First-principles data

According to DFT (PBEsol), a neutral tellurium-on-scandium antisite in orthorhombic ScTeS in Cmcm, orthorhombic (36-atom simulation cell, with respect to the elemental phases) has a defect formation energy of 5.06 eV. According to r2SCAN+SOC, a neutral strontium-on-zinc antisite in tetragonal ZnPtSr in P4/nmm, tetragonal (24-atom simulation cell, with respect to the elemental phases) has a defect formation energy of 1.16 eV. At the hybrid DFT (HSE06) level, a neutral missing zinc atom (next to 4 S) in monoclinic Zn2Cd2S3Se in P2, monoclinic (32-atom simulation cell, with respect to the elemental phases) (remark: doubtful: it includes the strain energy of another functional's geometry) shows a defect formation energy of 5.26 eV. At the r2SCAN+D3(BJ)-ATM level, neutral interstitial hydrogen in monoclinic AlGa3In3Sb7 in Cm, monoclinic (42-atom simulation cell, with respect to the elemental phases) (remark: doubtful: it includes the strain energy of another functional's geometry) shows a defect formation energy of 1.22 eV. At the AM05 level, a neutral H interstitial in SnSi6 in C2/m (42-atom cell, Si-rich) (remark: doubtful: it includes the strain energy of another functional's geometry) shows a defect formation energy of 1.28 eV. According to DFT (PBEsol), a neutral missing scandium atom (site 2 of 2) in rhombohedral GaInSc2O6 in R3, rhombohedral (40-atom simulation cell, with respect to the elemental phases) has a defect formation energy of 13.63 eV. According to MACE-MPA-0 (machine-learned potential), a neutral Ga-on-Sb antisite in Ga4N2AsSb in P-4m2 (32-atom cell, from the pure elements) (remark: doubtful: it relaxed to a cell whose proportions differ from the given one's by over 8%) has a defect formation energy of -0.13 eV. According to PET-MAD-S 1.6 (machine-learned potential), a neutral scandium-on-aluminum antisite in cubic Al2Sc6CN in Fm-3m, cubic (40-atom simulation cell, with respect to the elemental phases) has a defect formation energy of 2.94 eV.